We ran PBE+D3(BJ) on trigonal antimony triiodide and found that its ε(0) is 16.1. When SbI3 (R-3) is measured, the static permittivity is 9.1 (293 K, at 375 MHz).

We ran GGA-PBEsol on β-silicon carbide (remark: doubtful) and found that its ε(0) is 10.4. When SiC (F-43m) is measured, the static permittivity is 9.7 (3C, 300 K).

We ran GGA-PBE on Sc3In2N5 (space group C2/m) and found that its ε(0) is 51.6.

When monoclinic BiBr6Sb (space group C2, no. 5) is calculated with PBE+D3(BJ), the ε(0) is 13.5.

We ran PBE+D3(BJ) on Au2WS4 (space group P-42m) (remark: doubtful) and found that its ε(0) is 7.7.

When orthorhombic Ga2InP3 (space group Cmc21, no. 36) is calculated with GGA-PBE (remark: doubtful), the ε(0) is 13.3.

We ran r²SCAN on ferroelectric lithium niobate (space group R3c, no. 161) and found that its ε(0) is 34.4. When it is measured, the static permittivity is 28 (single crystal, along polar axis).

When cubic Mg4O8PbSn (space group F-43m, no. 216) is calculated with GGA-PBE (remark: doubtful), the ε(0) is 11.7.